Relaxed structures from a DFT study of one N2 molecule on free-standing monolayer 1H-MoS2 with a vacancy of one Mo and three of its S neighbours (cut from the upper face)

They can include metastable forms, forms that only their symmetry keeps from distorting, and reference structures, such as a clean host or a free molecule. Many lattices were held, and may come from another functional. Learned potentials proposed many of the starting structures, and made any amorphous part.

A sheet (26 Mo, 2 N and 51 S atoms), relaxed in r2SCAN+rVV10:
79
Lattice="14.2902 8.2505 0 -14.2902 8.2505 0 0 0 17" pbc="T T F"
S -3.203 1.85 5.662
S -1.612 4.602 5.692
S 1.643 4.574 5.736
S 9.499 7.346 5.694
S -11.083 10.059 5.745
S -3.139 12.792 5.736
S 0.038 12.821 5.744
S -7.972 4.603 5.81
S -4.789 4.583 5.782
S 4.783 4.59 5.779
S -9.567 7.338 5.789
S -6.359 7.325 5.788
S -3.186 7.334 5.77
S 0.008 7.324 5.765
S 3.192 7.339 5.778
S 6.347 7.344 5.771
S -7.923 10.084 5.778
S -4.759 10.068 5.778
S -1.583 10.065 5.779
S 1.595 10.071 5.778
S 4.767 10.095 5.788
S 7.927 10.107 5.783
S -6.338 12.833 5.765
S 3.154 12.865 5.787
S 0.07 1.597 6.158
S -1.35 15.642 6.151
Mo -1.597 2.765 7.165
Mo 11.099 8.251 7.166
Mo -4.743 2.738 7.32
Mo 1.653 2.787 7.28
Mo -3.176 5.495 7.319
Mo 0.009 5.459 7.293
Mo 3.191 5.509 7.339
Mo 6.37 5.511 7.328
Mo -4.765 8.241 7.344
Mo -1.588 8.23 7.328
Mo 1.596 8.236 7.334
Mo -11.12 8.3 7.34
Mo -7.942 8.253 7.338
Mo 4.771 8.257 7.345
Mo 7.944 8.254 7.32
Mo -9.509 11.006 7.333
Mo -6.334 11.001 7.334
Mo -3.175 10.984 7.339
Mo 0.004 10.984 7.333
Mo 3.172 11.002 7.338
Mo -1.587 13.679 7.279
Mo 1.544 13.731 7.338
Mo -4.723 13.764 7.293
Mo -9.575 5.528 7.359
Mo -6.362 5.501 7.355
Mo 6.345 11.01 7.355
S -13.119 7.573 8.185
S -3.018 1.744 8.803
S -1.565 4.498 8.821
S 9.614 7.356 8.822
S 3.14 1.859 8.899
S -7.967 4.6 8.912
S -4.746 4.564 8.888
S 1.574 4.563 8.876
S 4.787 4.59 8.892
S 7.981 4.606 8.869
S -6.359 7.335 8.909
S -3.169 7.311 8.894
S 0.001 7.286 8.869
S 3.182 7.333 8.903
S 6.375 7.34 8.895
S -9.584 7.394 8.904
S -7.925 10.093 8.892
S -4.758 10.079 8.903
S -1.581 10.062 8.892
S 1.586 10.069 8.892
S 4.758 10.091 8.91
S 7.965 10.08 8.889
S -3.165 12.857 8.875
S -0.04 12.856 8.898
S 3.096 12.853 8.903
N -0.004 1.831 10.844
N 0.407 0.939 11.338

A sheet (26 Mo, 2 N and 51 S atoms), relaxed in r2SCAN+rVV10:
79
Lattice="14.2902 8.2505 0 -14.2902 8.2505 0 0 0 17" pbc="T T F"
S 9.483 7.344 6.226
S 11.057 10.111 6.18
S -4.801 4.599 6.339
S -1.602 4.624 6.279
S -3.192 7.343 6.335
S 6.329 7.335 6.329
S -4.765 10.071 6.339
S -1.583 10.058 6.34
S 1.593 10.058 6.349
S 4.756 10.09 6.349
S 7.908 10.111 6.326
S -6.353 12.83 6.324
S -3.136 12.795 6.283
S 0.042 12.817 6.304
S 1.619 4.5 6.446
S -7.989 4.616 6.382
S 4.758 4.574 6.389
S -6.379 7.337 6.367
S 0.008 7.297 6.364
S 3.175 7.31 6.372
S -9.611 7.368 6.434
S -7.945 10.08 6.381
S 3.162 12.867 6.364
S 3.139 1.813 6.491
S -1.347 15.653 6.7
S 0.078 1.608 6.824
Mo -1.657 2.738 7.693
Mo 11.083 8.258 7.691
Mo -1.585 13.688 7.827
Mo -4.726 13.767 7.835
Mo -6.37 5.504 7.922
Mo -3.194 5.509 7.882
Mo 0.006 5.465 7.928
Mo 6.369 5.515 7.902
Mo -4.768 8.248 7.912
Mo -1.596 8.232 7.902
Mo 1.587 8.237 7.92
Mo -7.938 8.253 7.947
Mo 4.768 8.257 7.912
Mo 7.936 8.256 7.862
Mo -6.328 11.007 7.904
Mo -3.175 10.99 7.892
Mo -0.001 10.983 7.895
Mo 3.169 10.997 7.906
Mo 6.337 11.01 7.911
Mo 9.533 10.989 7.862
Mo 1.544 13.711 7.912
Mo 3.192 5.508 7.969
Mo -9.486 11.012 7.973
Mo 4.714 13.773 7.956
Mo 1.668 2.79 8.141
Mo -11.117 8.295 8.057
S 1.181 15.761 8.851
S -1.618 4.472 9.38
S -4.756 4.557 9.443
S 7.997 4.619 9.429
S 9.613 7.363 9.355
S 11.242 9.978 9.356
S 7.961 10.077 9.434
S -3.165 12.871 9.42
S 4.822 4.617 9.508
S -6.341 7.328 9.49
S -3.18 7.316 9.466
S -0.018 7.316 9.469
S -9.534 7.355 9.546
S 3.192 7.365 9.492
S 6.384 7.352 9.454
S -7.872 10.096 9.496
S -4.745 10.09 9.466
S -1.59 10.073 9.454
S 1.578 10.078 9.464
S 4.76 10.091 9.473
S -0.055 12.848 9.461
S 3.09 12.833 9.484
S 6.332 12.834 9.486
S 1.601 4.693 9.577
S -10.985 10.108 9.614
N 0.528 2.005 9.869
N 0.05 1.704 10.82

A sheet (26 Mo, 2 N and 51 S atoms), relaxed in r2SCAN+rVV10:
79
Lattice="14.2902 8.2505 0 -14.2902 8.2505 0 0 0 17" pbc="T T F"
S -1.61 4.566 5.529
S 9.501 7.311 5.528
S 11.088 10.065 5.496
S -4.787 4.549 5.617
S 1.645 4.534 5.575
S 4.784 4.553 5.617
S -9.565 7.303 5.627
S -6.357 7.291 5.624
S -3.184 7.298 5.607
S 0.01 7.285 5.602
S 3.193 7.301 5.614
S 6.348 7.307 5.606
S -11.083 10.022 5.584
S -7.922 10.048 5.616
S -4.758 10.033 5.614
S -1.581 10.029 5.614
S 1.596 10.035 5.612
S 4.768 10.058 5.623
S 7.927 10.071 5.616
S -6.337 12.797 5.6
S -3.136 12.756 5.571
S 0.041 12.787 5.579
S 3.156 12.83 5.623
S 6.321 12.818 5.645
S 0.072 1.554 6.008
S -1.349 15.607 5.985
Mo -1.599 2.728 7.001
Mo 11.1 8.216 7
Mo 1.658 2.75 7.122
Mo 0.011 5.421 7.13
Mo -1.585 13.644 7.114
Mo -4.721 13.729 7.127
Mo -6.36 5.467 7.191
Mo -3.174 5.459 7.156
Mo 3.192 5.473 7.177
Mo 6.372 5.475 7.164
Mo -7.939 8.218 7.176
Mo -4.763 8.206 7.181
Mo -1.585 8.194 7.164
Mo 1.597 8.2 7.169
Mo 4.772 8.221 7.18
Mo 7.946 8.219 7.155
Mo -11.118 8.264 7.18
Mo -3.172 10.949 7.174
Mo 0.006 10.948 7.167
Mo -9.506 10.97 7.172
Mo -6.332 10.966 7.17
Mo 3.174 10.966 7.173
Mo 6.346 10.974 7.189
Mo 9.547 10.954 7.154
Mo 1.547 13.695 7.174
Mo 4.717 13.743 7.195
S 1.175 15.785 8.031
S 11.267 9.96 8.638
S 3.145 1.823 8.739
S -4.745 4.528 8.723
S -1.564 4.46 8.658
S 1.576 4.528 8.715
S 4.79 4.554 8.729
S 0.003 7.25 8.705
S -6.356 7.299 8.747
S -3.167 7.276 8.73
S 3.184 7.298 8.739
S 6.377 7.304 8.729
S 9.615 7.321 8.657
S -9.579 7.356 8.741
S -4.755 10.045 8.738
S -1.579 10.026 8.727
S 1.588 10.033 8.726
S 7.966 10.045 8.723
S -7.922 10.058 8.73
S 4.76 10.054 8.744
S -6.306 12.823 8.705
S -3.162 12.823 8.71
S -0.038 12.82 8.732
S 3.098 12.816 8.738
S 6.326 12.814 8.747
N 0.016 1.68 10.501
N -0.139 1.258 11.504

A sheet (26 Mo, 2 N and 51 S atoms), relaxed in r2SCAN+rVV10:
79
Lattice="14.2902 8.2505 0 -14.2902 8.2505 0 0 0 17" pbc="T T F"
S -3.173 1.87 5.763
S -1.582 4.622 5.793
S 1.674 4.593 5.835
S 9.53 7.366 5.795
S -11.053 10.078 5.842
S -3.107 12.813 5.838
S 0.069 12.842 5.846
S -7.94 4.622 5.909
S -4.759 4.604 5.881
S 4.814 4.61 5.878
S -6.327 7.346 5.887
S 0.038 7.344 5.864
S -9.532 7.357 5.886
S -3.155 7.354 5.87
S 3.222 7.359 5.877
S 6.377 7.364 5.871
S -7.892 10.106 5.877
S -4.728 10.089 5.878
S -1.552 10.086 5.879
S 1.626 10.092 5.879
S 4.797 10.115 5.888
S 7.957 10.126 5.882
S -6.305 12.855 5.866
S 3.184 12.886 5.889
S 0.098 1.62 6.251
S -1.319 15.663 6.258
Mo -1.566 2.785 7.266
Mo 11.128 8.272 7.268
Mo -4.713 2.759 7.42
Mo 1.681 2.805 7.378
Mo 4.811 2.776 7.432
Mo -3.146 5.515 7.419
Mo 0.039 5.479 7.391
Mo 3.222 5.529 7.438
Mo 6.401 5.531 7.428
Mo -11.086 8.319 7.436
Mo -7.91 8.274 7.437
Mo -4.734 8.262 7.444
Mo -1.557 8.25 7.428
Mo 1.626 8.256 7.433
Mo 4.801 8.277 7.444
Mo 7.975 8.274 7.42
Mo -6.303 11.023 7.434
Mo -3.144 11.004 7.44
Mo 0.035 11.004 7.434
Mo 3.203 11.022 7.439
Mo -1.555 13.698 7.382
Mo -4.691 13.785 7.395
Mo 1.575 13.75 7.441
Mo -9.544 5.549 7.458
Mo -6.331 5.522 7.454
Mo 6.376 11.03 7.455
S -13.087 7.597 8.278
S -2.99 1.766 8.904
S -1.533 4.519 8.921
S 9.644 7.378 8.924
S 3.168 1.878 8.997
S -7.935 4.62 9.01
S -4.717 4.585 8.988
S 1.604 4.583 8.973
S 4.817 4.61 8.991
S 8.013 4.628 8.97
S -3.138 7.331 8.993
S 0.032 7.305 8.968
S -9.551 7.415 9.002
S -6.328 7.356 9.009
S 3.213 7.351 9.002
S 6.405 7.36 8.994
S -7.895 10.114 8.991
S -4.728 10.099 9.003
S -1.55 10.081 8.993
S 1.618 10.088 8.992
S 4.79 10.11 9.01
S 7.995 10.1 8.988
S -3.134 12.876 8.978
S -0.008 12.874 9.001
S 3.129 12.873 9.004
N -1.639 15.521 11.073
N 13.578 7.838 11.237
